First-principles data

We ran PBE against the same structure on trigonal Th2N2Te (space group P-3m1, trigonal) (compare: structure) and found that its energy in PBE above the lower structure in its try's report is 75 meV per atom.